First-principles data

## rhombohedral lanthanum chromite in No. 167
the RPA on the spins' coupling (on r²SCAN+U's orbitals) results
E$_{AFM}$ − E$_{FM}$ (RPA): -69 meV per magnetic atom
RPA cation–anion–cation exchange constant: -11.6 meV